DFT results

* La2ScSi2 (P4/mbm): r²SCAN+rVV10 largest local moment 0.14 Bohr magnetons, saturation magnetization 0.04 T, abs((N_↑ − N_↓)/(N_↑ + N_↓)) at EF 8 %